Computed values

Q: What does r2SCAN+rVV10 give for the band of the bend of OH bonded to Hf and Si (one mode per cell) at the reacting site after the step In-O-H* + HfCl4 → In-O-HfCl3* + HCl (earlier: InMe3 binds at O-H and loses Me as CH4, then H2O replaces the grafted group's Me with OH, releasing CH4 (twice)) on α-cristobalite SiO2(101) surface with 4.9 single silanol groups per nm² (1.6 nm² cell) (remark: not checked against measurements; the product may have lower forms)?
A: The infrared intensity (per cell, field normal to the surface) is 160 km/mol.

Q: What does PBEsol (partly with r2SCAN force constants) + T-matrix and Boltzmann transport give for Ba on C's site in C (Fd-3m) (charge -2, no free-carrier scattering) (remark: the same calculation in r2SCAN missed its lab check on dopants that give free carriers; from a small supercell, whose images affect the defect strongly)?
A: The lattice thermal conductivity at 300 K (1e17 defects/cm³) is 2280 W/(m K), the lattice thermal conductivity at 300 K (1e18 defects/cm³) is 2110 W/(m K), the lattice thermal conductivity at 300 K (1e19 defects/cm³) is 1340 W/(m K) and the lattice thermal conductivity at 300 K (1e20 defects/cm³) is 381 W/(m K).

Task: estimate the rev-vdW-DF2 result for an adatom of F on free-standing monolayer WS2 (2H) under 2% biaxial compression.
Answer: most stable charge with Fermi level in mid gap -1 e

Q: What does PBEsol ΔSCF on r2SCAN geometries give for O on N's site next to S on N's site in BN (F-43m) (charge 0, atom: B with 2 N at 1.51 Å, 1 B at 1.68 Å and 1 S at 1.92 Å, 1.9 Å from the defect) (remark: such values missed their lab check, which had only other elements)?
A: The core-level B 1s binding-energy shift (relative to the perfect crystal) is -1.69 eV.

Task: estimate the harmonic transition-state theory on r2SCAN+rVV10//rev-vdW-DF2 result for the formation of HCO* and OH* from HCOOH* on rhodium (211) precovered with CH2CHCH2 at an areal density of 2.8 × 10¹⁴ cm⁻² (1.07 nm² cell) (remark: the same calculation in rev-vdW-DF2 missed its lab check on clean surfaces' barriers; the layer rearranges into a higher form than its reference, and a lower one may exist; any barrier to entering the layer is left out; the slab's lower magnetic state isn't used).
Answer: log10 of the reaction probability per collision from the gas (300 °C, if the layer doesn't block it) -2.0

Task: estimate the r2SCAN+rVV10 result for a surface Ir atom (bonded to H and 9 Ir; level with the adsorbate-free surface's top heavy atom; one of 3 alike) beside reacted SiH2(NMe2)2 (split into C4H12N2Si (on Ir) and 2 × H (on Ir)) on clean Ir(111) (coverage 0.98 per nm²) (remark: other products may be lower).
Answer: bond length Ir-H 1.88 Å, shortest bond length Ir-Ir 2.64 Å and longest bond length Ir-Ir 2.76 Å

Q: What does HSE06 ΔSCF on r2SCAN+rVV10 geometries give for a surface O atom (bonded to 3 Zr, and to Cl of the adsorbate; 0.5 Å below the adsorbate-free surface's top heavy atom) beside intact adsorbed ClF3 on bare, unpassivated (-111) surface of the monoclinic polymorph of ZrO2 (coverage 0.75 per nm²) (remark: its lab check passed, but had no case like this; at best metastable, as a reacted form is lower)?
A: The core-level O 1s binding energy (from the vacuum level of the adsorbate-free surface, calibrated to one measured line) is 536.00 eV and the core-level O 1s binding-energy shift (relative to the substrate's own line) is 0.82 eV.

Task: estimate the r2SCAN result for a Ga atom (bonded to 4 O; 3.10 Å from the defect) at an O vacancy with one H 2.9 Å away (charge -1; as H on metal; the missing O was bonded to 2 In, 1 Ga and 1 Zn; the metals nearest to the vacant site are Ga at 1.6 Å, In at 1.9 Å, Zn at 2.3 Å, In at 2.3 Å and Zn at 3.0 Å) in amorphous In-Ga-Zn oxide (In:Ga:Zn = 2:1:1) (remark: not checked against measurements; a learned potential made the glass; it may ionize in a larger cell; metals trap two of the electrons, and in HSE06 such forms are almost never as stable as charge +1; without the cell's charged background, about 0.2 eV higher per unit of positive charge; with the core hole its sign may differ).
Answer: initial-state Ga 1s binding-energy shift (relative to its element's mean in the defect-free film) -0.34 eV and initial-state Ga 1s binding-energy shift (relative to the same atom without the defect) -0.14 eV

Q: What does LAK on r2SCAN geometries give for an O atom (bonded to 2 In and 2 Ga at 1.90 to 2.29 Å) in amorphous ternary oxide containing indium and gallium in a mole ratio of 2 to 1 (defect-free, quenched sample 5) (remark: such values missed their lab check; a learned potential made the glass)?
A: The quadrupole coupling C_Q of ¹⁷O is 2.35 MHz.

Task: estimate the RPBE result for C(Si) in NbSi2 (niobium disilicide) (P6222, hexagonal) (remark: not checked against measurements).
Answer: formation energy relative to that of C's most stable site (extreme Si-rich limit, where a native defect costs no energy) 2.27 eV

Q: What does rev-vdW-DF2 give for Ta on Se's site in free-standing monolayer 2H-WSe2 (remark: such values missed their lab check)?
A: The transition level above valence band (+1/0) is 0.87 eV, the transition level below conduction band (+1/0) is 0.73 eV, the transition level relative to the vacuum level (+1/0) is -4.45 eV, the transition level above valence band (0/-1) is 1.56 eV, the transition level below conduction band (0/-1) is 0.04 eV and the transition level relative to the vacuum level (0/-1) is -3.76 eV.

Q: What does ωB97M-V//r2SCAN+rVV10 give for the reaction Mn(PF3)* + PF3(g) → Mn(PF3)2* at a top Mn atom (originally bonded to 5 Cl) on MnCl2 surface with (10-14) orientation (1.58 nm² cell) (remark: not checked against measurements; a state may be metastable)?
A: The reaction energy of the ligand's uptake is 0.47 eV.

Task: estimate the optB88-vdW//rev-vdW-DF2 result for the reaction Ti(CH3)Cl2* → TiCl2* + CH3* on N/Ti-terminated TiN(100) (remark: this method puts whole depositions too far uphill).
Answer: reaction energy (each species adsorbed separately) 0.59 eV

Q: What does r2SCAN give for an O atom (bonded to 1 In and 2 Ga; 3.99 Å from the defect) at an O vacancy (charge +2; the missing O was bonded to 3 Ga; nearest metals Ga at 1.9 Å, Ga at 2.1 Å, Ga at 2.4 Å, Ga at 3.1 Å and In at 3.3 Å) in amorphous ternary oxide containing indium and gallium in a mole ratio of 1 to 2 (remark: not checked against measurements; a learned potential made the glass; without the cell's charged background, about 0.2 eV higher per unit of positive charge; with the core hole its sign may differ)?
A: The initial-state O 1s binding-energy shift (relative to its element's mean in the defect-free film) is 0.13 eV and the initial-state O 1s binding-energy shift (relative to the same atom without the defect) is -0.04 eV.

Task: estimate the r2SCAN result for Zr(Ti) in TiB2 (titanium diboride) (P6/mmm, hexagonal).
Answer: Bader charge of Zr 1.65 e, magnetic moment of Zr 0 μB, relaxation volume 5.7 Å³, shortest Zr-B distance 2.42 Å and shortest Zr-Ti distance 3.03 Å

Q: What does r2SCAN on HSE06 geometries give for a nearest-neighbor S(N)–V(Al) pair in w-aluminium nitride (charge +1, spin 3/2, about Cs symmetry, nucleus: S with 3 Al at 2.26 to 2.30 Å, part of the defect, 2.93 Å from the atom with the most spin) (remark: the ground state is unsure; the isotropic part lacks core polarization)?
A: The isotropic ³³S hyperfine coupling a is 36.5 MHz and the axial ³³S hyperfine coupling b (A∥ = a + 2b) is 3.66 MHz.

Q: What does HSE06-D3(BJ)//r2SCAN+rVV10 give for the reaction GeH3SiH3(g) + H* → GeH3* + SiH4(g) (exchange with a surface group; the molecule's Ge atom gives one of its own H atoms to the leaving group, and takes the surface's) at a surface Ge atom on H-passivated Ge(111) (1.25 nm² cell) (remark: not checked against measurements)?
A: The activation barrier (from the adsorbed state) is 1.53 eV, the transition-state energy (relative to the separated reactants) is 1.17 eV, the reverse barrier (from the adsorbed products) is 1.91 eV and the overall barrier (largest rise from any state to a later one, desorption included) is 1.53 eV.

Task: estimate the RPBE on rescaled PBEsol geometries result for an isolated 1.8 nm thick (111) slab of Ni (nickel) (Fm-3m, cubic) (9 atomic layers, 300 K, current along [10-1]) (remark: not checked against measurements).
Answer: ballistic conductance per width 36.0 G₀/nm, ballistic conductance per cross-sectional area 1.51 ×10¹⁵ S/m², ratio to the bulk's ballistic conductance per area 0.867, ratio to the bulk's conductivity (at the same constant relaxation time) 0.848 and share of the ballistic conductance in the majority spin channel 33 %

Task: estimate the RPBE result for N interstitial at the Σ5 (210)[001] symmetric tilt GB in fcc Cu (one N atom per 0.14 nm² of boundary, pulled along its normal at 0 K with the lateral lattice held, 30-site bicrystal 3.6 Å across at its narrowest with boundaries 12 Å apart, strain counted from the clean bicrystal's length, tension positive).
Answer: normal stress (at 0% strain) -5.5 GPa, normal stress (at 3% strain) -0.2 GPa, normal stress (at 6% strain) 4.1 GPa and normal stress (at 9% strain) 6.6 GPa

Task: estimate the r2SCAN+rVV10//rev-vdW-DF2 result for the decomposition of adsorbed WOCl4 to adsorbed WOCl3 and adsorbed Cl on silicon-terminated tetragonal WSi2(112) with 6.4 preadsorbed chlorine atoms per square nanometer (1.24 nm² cell) (remark: the same calculation in rev-vdW-DF2 missed its lab check on clean surfaces' barriers; the layer has a lower arrangement that the search missed; the surface itself rearranges; may include a further rebuilding of the surface; the clean surface was searched harder than the layer; only an estimate, as no saddle converged; it binds differently on the clean surface; the clean surface's value is doubtful).
Answer: energy of the transition state less that on the clean surface, both relative to the gas 2.46 eV

Task: estimate the LDA result for perovskite SrTiO3 with 6 Ba for Sr and 6 Zr for Ti in 8 formula units (one quasi-random cell, stress-free, space group Cm, pseudocubic axes a ≤ b ≤ c) (remark: the same calculation in PBEsol on the r2SCAN+rVV10 structure missed its lab check).
Answer: optical permittivity along a 5.17, optical permittivity along b 5.17 and optical permittivity along c 5.00

Q: What does HSE06 give for a nearest-neighbor Al(Hf)–La(Zr) pair in ordered Hf0.5Zr0.5O2 (Pc, monoclinic) (polar orthorhombic phase, Hf and Zr in alternate (001) planes, charge -1, spin 1/2, about C1 symmetry, nucleus: La with 8 O at 2.32 to 2.75 Å, part of the defect, 2.5 Å from the atom with the most spin) (remark: this charge is never the stable one)?
A: The net spin on the atom (in its Voronoi cell) is 0.012 electrons, the net s spin on the atom (in its PAW sphere) is 0.001 electrons, the net p spin on the atom (in its PAW sphere) is 0.007 electrons, the net d spin on the atom (in its PAW sphere) is 0.002 electrons and the net f spin on the atom (in its PAW sphere) is 0.002 electrons.

Task: estimate the ωB97M-V/C-PCM//B3LYP-D4 result for the aqueous cleavage of the Ga-O bond of Ga(OH)2(H2O)-OZn(OH)(H2O)2 (a cluster model of an oxide of In, Ga, Zn or Sn, such as IGZO or ITO) by HF with H3O⁺ (3 further explicit waters, etchant at 1 mol/L, its parts already together, a path on which the metal first binds the new group) (remark: this method missed its lab check; a structure keeps a stray imaginary mode; includes the metal's uptake of water; the metal may hold too few waters; forms with a further bridge, which can be much lower, were left out).
Answer: Gibbs energy of the product complex relative to the separated reactants (25 °C) -121.0 kJ/mol

Q: What does PBEsol molecular dynamics give for a knocked-on arsenic atom in ordered In0.5Ga0.5As (CuAu-ordered zinc blende structure, bonded to 2 Ga and 2 In, 144-atom cell at 0 K, kicked along [-1 0.89 0.53], 12° from pointing at a bonded neighbour, on a line that passes 0.5 Å from the Ga atom 2.4 Å ahead) (remark: not checked against measurements)?
A: The threshold displacement energy (for any lasting damage) is 9.52 eV.

Q: What does rev-vdW-DF2 give for the band of the twist of CH2 bonded to C and N (3 modes per cell) at the reacting site after the step Si-H* + Hf(NEtMe)4 → Si-Hf(NEtMe)3* + HNEtMe on Si0.5Ge0.5(100)-(2×1), with one H on each dimer atom (1.2 nm² cell) (remark: not checked against measurements; one random arrangement of the alloy; the product may have lower forms)?
A: The infrared intensity (per cell, field normal to the surface) is 3.5 km/mol.

Task: estimate the r2SCAN+rVV10 on r2SCAN geometries result for interstitial Nb in amorphous Si3N4 (Fermi level at mid-gap) (remark: not checked against measurements; a learned potential made the glass; the guest binds to a flaw of the glass in some cells).
Answer: most stable charge state 1 e

Task: estimate the PBE0-D3(BJ)//ωB97X-D3(BJ) result for the gas-phase addition W((CH3)3CN)2(N(CH3)2)2 + SiH2Cl2 → W(SiH2ClNC(CH3)3)((CH3)3CN)(N(CH3)2)2Cl (remark: not checked against measurements).
Answer: activation enthalpy at 298 K (from separated reactants, singlet path) 22.1 kJ/mol

Task: estimate the DD-r2SCAN result for a nearest-neighbor Zr(Ga)–V(Ga) pair in monoclinic gallia (on the Ga site with 4 O neighbours at a mean 1.84 Å and the Ga site with 4 O neighbours at a mean 1.84 Å, net spin 1 μB at charge -1 and 0 μB at charge -2, in a metastable form at charge -1) (remark: it has rearranged away from the named sites; one charge is never the lowest (negative U)).
Answer: transition level above valence band (-1/-2) 2.29 eV and transition level below conduction band (-1/-2) 3.25 eV

Task: estimate the DD-RSH-CAM result for Au(Ti) in rhombohedral barium titanium oxide (R3m, rhombohedral) (remark: a further charge may be stable).
Answer: highest stable charge 1 e and lowest stable charge -3 e

Task: estimate the r2SCAN+rVV10 result for Zr(NEtMe)4 adsorbed on fluorinated bixbyite Y2O3(111), with 3.1 bridging F per nm² (coverage 0.52 per nm², intact) (remark: not checked against measurements).
Answer: adsorption energy (negative if bound) -2.44 eV

Q: What does B2GP-PLYP-D3(BJ)//ωB97X-D3(BJ) give for the gas-phase dissociative ionization e⁻ + Ir(iPr-amd)(C2H4) → Ir(C2H4) + iPr-amd⁺ (rearranged) + 2 e⁻ (iPr-amd: N,N'-diisopropylacetamidinato) (remark: not checked against measurements)?
A: The thermochemical threshold energy at 0 K is 9.36 eV.

Task: estimate the LC-ωPBE-D3(BJ)/SMD//B3LYP-D4 with no outer waters result for the aqueous conversion of [Sb(H3SiO4)(OH)2] (trigonal pyramidal, singlet, ligand bound by 1 O, protonated at O ×3) to [Sb(H3SiO4)(OH)2(H2O)] (seesaw, singlet, ligand bound by 1 O, protonated at O ×3) (balanced by liquid water; ligand, in any protonation state: silicate) (remark: not checked against measurements).
Answer: standard Gibbs energy change at 25 °C 12.3 kJ/mol